Computed values

Q: What does PBE+D3(BJ) give for a freestanding sheet of Mo3S4Se2 [Cm, monoclinic] (2 layers) (remark: doubtful)?
A: The conduction-band effective mass is 0.53 m0.